Computed values

GeSiO4 (C2221), (110) surface, 5.1 Å film by PBE => mean nearest-neighbour (NN) spacing 1.668 Å, film thickness measured between the outermost atomic centers 2.378 Å, closest atom–atom distance 1.633 Å
La2ScInO6 (P21/c) by PBEsol => frequency of the lowest Γ-point optical mode (negative values denote imaginary frequencies) 81.13 cm⁻¹
LaLuB12 (Fm-3m) by SCAN => theoretical bandgap energy 0.00 eV
Ga3PAs2 (Pmn21) by PBEsol => enthalpy of formation -0.34 eV atom⁻¹
CsRb3Cl4 (Im-3m) by r²SCAN => theoretical bandgap energy 5.77 eV
Ga3N2P (P3m1), Ge substituting for Ga (site 3 of 6), 1 in 18 by r²SCAN => cell length a 3.408 Å, unit cell dimension c 16.91 Å, average distance from the dopant atom to the nearest neighboring atom 1.912 Å, atomic volume change ΔΩ/Ω0 0.693 %
Ti5C2N3 (R-3m) by PBEsol+U => density of states N(E) averaged over approximately EF ± 0.4 eV 0.311 states/eV per atom
InGa2NAs2 (P3m1), point defect O_i^{0}, 24-atom supercell, elemental reference states by PBEsol => ΔEf -0.75 eV
NbWSe2Te2 (P3m1), point defect Nb_W^{0}, supercell of 24 atoms by revPBE (remark: doubtful) => density of states N(E) averaged over approximately EF ± 0.4 eV 0.588 states/eV per atom
Mn2CoNiP2 (Pmn21), (100) facet, 5.1 Å thick film by PBEsol => total magnetic moment per atom 1.01 μB/atom
IrCoGeSi (P21) by PBEsol => cell length a 4.653 Å, unit-cell parameter b 4.618 Å, unit cell dimension c 4.699 Å, mass density 11.57 g/cc, mean nearest-neighbour (NN) spacing 2.383 Å, interaxial angle β in the conventional cell 90.87 deg
HfZr2N3 (P21/m), (100) surface, 11.2 Å film by PBE => surface energy per unit area 2.42 J/m²
AgSnSe2 (R-3m), neutral B interstitial, 28-atom cell, from the pure elements by WC (remark: doubtful: it includes the strain energy of another functional's geometry) => ΔEf 1.82 eV
Sc2Ni2Sn (P4/mbm), (100) surface, 10.5 Å film by PBEsol => work function Φ 3.27 eV
Si2CN4 (Aea2), (100) facet, 8.3 Å thick film by HSE06@PBE => theoretical bandgap energy 5.03 eV
monoclinic Ag2CO3, (001) facet, 4.9 Å thick film by PBEsol => ionisation energy 5.80 eV